Simulation summary

According to r2SCAN+U, CaLa2CoO6 (R-3) has a density of 6.13 g/cm³ and an energy above competing phases of 43 meV/atom.